{"formula": "hexagonal Sc2(SeO3)3", "sg": "P6_3/m, no. 176", "case": "electrons", "xc": "HSE06+SOC", "600 K Seebeck coefficient when doped to 1e+18 carriers per cubic centimeter [uV/K]": -620, "600 K Seebeck coefficient when doped to 1e+19 carriers per cubic centimeter [uV/K]": -422, "600 K Seebeck coefficient when doped to 1e+20 carriers per cubic centimeter [uV/K]": -230, "600 K Seebeck coefficient when doped to 1e+21 carriers per cubic centimeter [uV/K]": -70}
{"formula": "rhombohedral Ba3MgPtO6", "sg": "R-3c, no. 167", "case": "holes", "xc": "r²SCAN+SOC", "remark": "The holes are so heavy that they may hop rather than move in bands, which the calculation assumes", "600 K Seebeck coefficient when doped to 1e+18 carriers per cubic centimeter [uV/K]": 773, "600 K Seebeck coefficient when doped to 1e+19 carriers per cubic centimeter [uV/K]": 575, "600 K Seebeck coefficient when doped to 1e+20 carriers per cubic centimeter [uV/K]": 376, "600 K Seebeck coefficient when doped to 1e+21 carriers per cubic centimeter [uV/K]": 174}
{"formula": "orthorhombic Tl2PdSe2", "sg": "Pbam, no. 55", "case": "electrons", "xc": "r²SCAN+SOC", "remark": "The undoped crystal's own electrons and holes change the coefficient by 10 μV/K or more up to 10²⁰ per cm³ at 300 K, up to 10²¹ at 600 K and up to 10²¹ at 900 K, and the second set's often at heavier doping and lower temperature too. Those values hang on the overlap, and on giving electrons and holes the same relaxation time. r2SCAN can close a real gap. HSE06 gives these bands a gap of 0.11 eV", "600 K Seebeck coefficient when doped to 1e+18 carriers per cubic centimeter [uV/K]": -61, "600 K Seebeck coefficient when doped to 1e+19 carriers per cubic centimeter [uV/K]": -63, "600 K Seebeck coefficient when doped to 1e+20 carriers per cubic centimeter [uV/K]": -82, "600 K Seebeck coefficient when doped to 1e+21 carriers per cubic centimeter [uV/K]": -91}
{"formula": "tetragonal WSi2", "sg": "I4/mmm, no. 139", "case": "holes", "xc": "HSE06+SOC", "600 K Seebeck coefficient when doped to 1e+18 carriers per cubic centimeter [uV/K]": 0, "600 K Seebeck coefficient when doped to 1e+19 carriers per cubic centimeter [uV/K]": 0, "600 K Seebeck coefficient when doped to 1e+20 carriers per cubic centimeter [uV/K]": 0, "600 K Seebeck coefficient when doped to 1e+21 carriers per cubic centimeter [uV/K]": 4}
{"formula": "tetragonal Ca2Mg2GeSi", "sg": "P4mm, no. 99", "case": "holes", "xc": "r²SCAN+SOC", "remark": "The undoped crystal's own electrons and holes change the coefficient by 10 μV/K or more up to 10¹⁸ per cm³ at 300 K, up to 10¹⁹ at 600 K and up to 10²⁰ at 900 K, and the second set's often at heavier doping and lower temperature too. Those values hang on the gap, and on giving electrons and holes the same relaxation time. r2SCAN usually makes a gap too narrow. HSE06 gives these bands a gap of 0.45 eV", "600 K Seebeck coefficient when doped to 1e+18 carriers per cubic centimeter [uV/K]": 79, "600 K Seebeck coefficient when doped to 1e+19 carriers per cubic centimeter [uV/K]": 238, "600 K Seebeck coefficient when doped to 1e+20 carriers per cubic centimeter [uV/K]": 237, "600 K Seebeck coefficient when doped to 1e+21 carriers per cubic centimeter [uV/K]": 66}
{"formula": "orthorhombic NaBeB3O6", "sg": "Pna2_1, no. 33", "case": "electrons", "xc": "HSE06+SOC", "600 K Seebeck coefficient when doped to 1e+18 carriers per cubic centimeter [uV/K]": -522, "600 K Seebeck coefficient when doped to 1e+19 carriers per cubic centimeter [uV/K]": -325, "600 K Seebeck coefficient when doped to 1e+20 carriers per cubic centimeter [uV/K]": -143}
{"formula": "orthorhombic K2CuNbSe4", "sg": "Fddd, no. 70", "case": "electrons", "xc": "HSE06+SOC", "600 K Seebeck coefficient when doped to 1e+18 carriers per cubic centimeter [uV/K]": -686, "600 K Seebeck coefficient when doped to 1e+19 carriers per cubic centimeter [uV/K]": -487, "600 K Seebeck coefficient when doped to 1e+20 carriers per cubic centimeter [uV/K]": -290, "600 K Seebeck coefficient when doped to 1e+21 carriers per cubic centimeter [uV/K]": -107}
{"formula": "orthorhombic CsAlCl4", "sg": "Pnma, no. 62", "case": "electrons", "xc": "r²SCAN+SOC", "600 K Seebeck coefficient when doped to 1e+18 carriers per cubic centimeter [uV/K]": -477, "600 K Seebeck coefficient when doped to 1e+19 carriers per cubic centimeter [uV/K]": -282, "600 K Seebeck coefficient when doped to 1e+20 carriers per cubic centimeter [uV/K]": -113}
{"formula": "monoclinic Ba2LaTaO6", "sg": "C2/m, no. 12", "case": "holes", "xc": "r²SCAN+SOC", "600 K Seebeck coefficient when doped to 1e+18 carriers per cubic centimeter [uV/K]": 833, "600 K Seebeck coefficient when doped to 1e+19 carriers per cubic centimeter [uV/K]": 634, "600 K Seebeck coefficient when doped to 1e+20 carriers per cubic centimeter [uV/K]": 436, "600 K Seebeck coefficient when doped to 1e+21 carriers per cubic centimeter [uV/K]": 241}
{"formula": "Rb2B12H12", "sg": "Fm-3", "case": "electrons", "xc": "r²SCAN+SOC", "600 K Seebeck coefficient when doped to 1e+18 carriers per cubic centimeter [uV/K]": -509, "600 K Seebeck coefficient when doped to 1e+19 carriers per cubic centimeter [uV/K]": -313, "600 K Seebeck coefficient when doped to 1e+20 carriers per cubic centimeter [uV/K]": -135}
{"formula": "HgSO4", "sg": "Pmn21", "case": "electrons", "xc": "r²SCAN+SOC", "600 K Seebeck coefficient when doped to 1e+18 carriers per cubic centimeter [uV/K]": -462, "600 K Seebeck coefficient when doped to 1e+19 carriers per cubic centimeter [uV/K]": -268, "600 K Seebeck coefficient when doped to 1e+20 carriers per cubic centimeter [uV/K]": -103}
{"formula": "trigonal Li2CeP2", "sg": "P-3m1, no. 164", "case": "electrons", "xc": "r²SCAN+SOC", "remark": "The undoped crystal's own electrons and holes change the coefficient by 10 μV/K or more up to 10¹⁹ per cm³ at 600 K and up to 10²¹ at 900 K, and the second set's often at heavier doping and lower temperature too. Those values, of which some even have their sign reversed, hang on the gap, and on giving electrons and holes the same relaxation time. r2SCAN usually makes a gap too narrow. HSE06 gives these bands a gap of 1.36 eV; The electrons are so heavy that they may hop rather than move in bands, which the calculation assumes", "600 K Seebeck coefficient when doped to 1e+18 carriers per cubic centimeter [uV/K]": 753, "600 K Seebeck coefficient when doped to 1e+19 carriers per cubic centimeter [uV/K]": -361, "600 K Seebeck coefficient when doped to 1e+20 carriers per cubic centimeter [uV/K]": -581, "600 K Seebeck coefficient when doped to 1e+21 carriers per cubic centimeter [uV/K]": -390}
{"formula": "BaMo2O4(PO4)2", "sg": "P21/c", "case": "electrons", "xc": "r²SCAN+SOC", "remark": "The electrons are so heavy that they may hop rather than move in bands, which the calculation assumes", "600 K Seebeck coefficient when doped to 1e+18 carriers per cubic centimeter [uV/K]": -819, "600 K Seebeck coefficient when doped to 1e+19 carriers per cubic centimeter [uV/K]": -621, "600 K Seebeck coefficient when doped to 1e+20 carriers per cubic centimeter [uV/K]": -422, "600 K Seebeck coefficient when doped to 1e+21 carriers per cubic centimeter [uV/K]": -225}
{"formula": "β-Sr2GeN2", "case": "holes", "xc": "r²SCAN+SOC", "remark": "The undoped crystal's own electrons and holes change the coefficient by 10 μV/K or more up to 10²⁰ per cm³ at 300 K, up to 10²⁰ at 600 K and up to 10²⁰ at 900 K, and the second set's often at heavier doping and lower temperature too. Those values, of which some even have their sign reversed, hang on the overlap, and on giving electrons and holes the same relaxation time. r2SCAN can close a real gap. HSE06 gives these bands a gap of 0.01 eV", "600 K Seebeck coefficient when doped to 1e+18 carriers per cubic centimeter [uV/K]": -19, "600 K Seebeck coefficient when doped to 1e+19 carriers per cubic centimeter [uV/K]": -15, "600 K Seebeck coefficient when doped to 1e+20 carriers per cubic centimeter [uV/K]": 24, "600 K Seebeck coefficient when doped to 1e+21 carriers per cubic centimeter [uV/K]": 41}
{"formula": "tetragonal AgMg2AlSe4", "sg": "I-42m, no. 121", "case": "electrons", "xc": "r²SCAN+SOC", "600 K Seebeck coefficient when doped to 1e+18 carriers per cubic centimeter [uV/K]": -376, "600 K Seebeck coefficient when doped to 1e+19 carriers per cubic centimeter [uV/K]": -189, "600 K Seebeck coefficient when doped to 1e+20 carriers per cubic centimeter [uV/K]": -59}
{"formula": "orthorhombic Cs2Pd3Se4", "sg": "Fmmm, no. 69", "case": "electrons", "xc": "r²SCAN+SOC", "remark": "The undoped crystal's own electrons and holes change the coefficient by 10 μV/K or more up to 10¹⁸ per cm³ at 900 K, and the second set's often at heavier doping and lower temperature too. Those values hang on the gap, and on giving electrons and holes the same relaxation time. r2SCAN usually makes a gap too narrow. HSE06 gives these bands a gap of 1.80 eV", "600 K Seebeck coefficient when doped to 1e+18 carriers per cubic centimeter [uV/K]": -723, "600 K Seebeck coefficient when doped to 1e+19 carriers per cubic centimeter [uV/K]": -525, "600 K Seebeck coefficient when doped to 1e+20 carriers per cubic centimeter [uV/K]": -327, "600 K Seebeck coefficient when doped to 1e+21 carriers per cubic centimeter [uV/K]": -133}